α-cristobalite SiO2(101) with 4.9 single silanols per nm², N atom (in C4H13N2Si; bonded to 2 C and Si) of the adsorbed product of the step O-H* + SiH(NMe2)3 → O-SiH(NMe2)2* + HNMe2, coverage 0.61 per nm² | HSE06 ΔSCF on r2SCAN+rVV10 geometries (remark: its lab check passed, but had no case like this; the product may have lower forms) | core-level N 1s binding energy (from the vacuum level of the adsorbate-free surface, calibrated to one measured line): 404.29 eV
β-Si$_{3}$N$_{4}$(0001) surface with 6.0 NH$_{2}$ and 6.0 NH groups per nm², surface N atom (bonded to H and Si, and to Si of the adsorbate; level with the adsorbate-free surface's top heavy atom) beside the adsorbed product of the step N-H* + N-Si(SiCl3)Cl2* → (N)2Si(SiCl3)Cl* + HCl (earlier: Si2Cl6 binds at N-H and loses Cl as HCl; SiCl3 = trichlorosilyl), surface concentration Γ = 0.67 nm⁻² | r2SCAN ΔSCF on r2SCAN+rVV10 geometries (remark: its lab check passed, but had no case like this; the product may have lower forms) | core-level N 1s binding energy (from the vacuum level of the adsorbate-free surface, calibrated to one measured line): 401.47 eV | core-level N 1s binding-energy shift (relative to the substrate's own line): 1.05 eV | initial-state part of the N 1s shift (relative to the substrate's own line): 0.58 eV | final-state (screening) part of the N 1s shift (relative to the substrate's own line): 0.47 eV
NH$_{2}$/NH$_{3}$-terminated AlN(0001) (3:1, one adsorbate on each top Al atom), surface N atom (bonded to 3 H and Al; donating 2 H bonds to N, donating an H bond to O; 0.1 Å below the adsorbate-free surface's top heavy atom) beside reacted HCOOH (split into CHO2 (with no bond to the surface) and H (on N)), surface concentration Γ = 1.00 nm⁻² | r2SCAN ΔSCF on r2SCAN+rVV10 geometries (remark: its lab check passed, but had no case like this; the slab has an unscreened polarization field; the slab's own field lowers the top's lines by roughly 0.55 eV against the substrate's; other products may be lower) | core-level N 1s binding energy (from the vacuum level of the adsorbate-free surface, calibrated to one measured line): 403.07 eV | core-level N 1s binding-energy shift (relative to the substrate's own line): 2.37 eV | initial-state part of the N 1s shift (relative to the substrate's own line): 1.18 eV